{"compound": "CsNiUTe3", "space_group": "Cmcm", "method": "r²SCAN+rVV10", "field gradient Vzz (Cs) [×10²¹ V/m²]": 5.14, "field gradient's asymmetry (Cs)": 0.66, "quadrupole coupling size (Cs) [MHz]": 0.426, "highest NQR line (Cs) [MHz]": 0.087, "field gradient Vzz (Ni) [×10²¹ V/m²]": -5.37, "field gradient's asymmetry (Ni)": 0.69}
{"compound": "Cs3P2", "space_group": "C2/c", "method": "r²SCAN+rVV10", "states at the Fermi level [per eV per atom]": 0.41}
{"compound": "Ca5AuGa4", "space_group": "P4/mmm", "method": "r2SCAN meta-GGA", "states at the Fermi level per eV per atom of its element (Ca 3d)": 0.36, "states at the Fermi level per eV per atom of its element (Au 5d)": 0.047, "states at the Fermi level per eV per atom of its element (Ga 4s)": 0.042, "states at the Fermi level per eV per atom of its element (Ga 4p)": 0.50}
{"compound": "UIr", "space_group": "Cmcm", "method": "r2SCAN meta-GGA", "mean Bader charge (U) [e]": 1.47, "mean Bader charge (Ir) [e]": -1.47}
{"compound": "Y5Mg3", "space_group": "P4/mmm", "method": "r2SCAN meta-GGA", "mean Bader charge (Y) [e]": 0.70, "mean Bader charge (Mg) [e]": -1.00}
{"compound": "SrCI", "space_group": "C2/m", "method": "r²SCAN+rVV10", "volume [Å³/atom]": 32}
{"compound": "YPd4Ge2", "space_group": "P42/mnm", "method": "r2SCAN meta-GGA", "resistivity times mean free path along worst axis [×10⁻¹⁶ Ω m²]": 19.5}
{"compound": "CsCl-type LuHg", "space_group": "Pm-3m", "method": "r2SCAN meta-GGA", "nearest neighbours (Lu–Hg) [Å]": 3.13}
{"compound": "Y2GeI2", "space_group": "R-3m", "method": "r²SCAN+rVV10", "mean Bader basin volume (Y) [Å³]": 16.4, "mean Bader basin volume (Ge) [Å³]": 36.0, "mean Bader basin volume (I) [Å³]": 46.6}
{"compound": "Y3Mg3AuAl2", "space_group": "P-62m", "method": "r2SCAN meta-GGA", "interband ε2 (3 eV)": 8.5, "interband ε2 (5 eV)": 7.0}
{"compound": "Ge3O4", "space_group": "P4_2/mbc", "method": "r2SCAN meta-GGA", "gap slope with pressure [meV/GPa]": 27.2, "theoretical gap slope with log volume [eV]": -2.34, "theoretical least direct gap slope with log volume [eV]": -2.86, "hydrostatic bulk modulus [GPa]": 86.1}
{"compound": "TaNb2Ga", "space_group": "P4/mmm", "method": "r2SCAN meta-GGA", "colour CIELAB (L*)": 81, "colour CIELAB (a*)": 2, "colour CIELAB (b*)": 4, "colour CIELAB (C*)": 5}
{"compound": "CrSn2F6", "space_group": "P-1", "method": "r²SCAN+U+rVV10", "hole mass (at 3° from b) [m_e]": 11}
{"compound": "YFe4Al8", "space_group": "I4/mmm", "method": "r2SCAN meta-GGA", "electrons per atom (filled shells, Y 4d)": 2.4, "band centre from the Fermi level (filled shells, Y 4d) [eV]": -2.55, "electrons per atom (filled shells, Fe 3d)": 6.9, "band centre from the Fermi level (filled shells, Fe 3d) [eV]": -2.28, "electrons per atom (filled shells, Al 3p)": 2.3, "band centre from the Fermi level (filled shells, Al 3p) [eV]": -3.82}
{"compound": "C5H2F4N2", "space_group": "P2_1/c", "method": "r²SCAN+rVV10", "mean electron effective mass [m_e]": 5.00}
{"compound": "Sc4As3P", "space_group": "Cmmm", "method": "r2SCAN meta-GGA", "mean Bader basin volume (Sc) [Å³]": 10.9, "mean Bader basin volume (As) [Å³]": 29.5, "mean Bader basin volume (P) [Å³]": 28.4}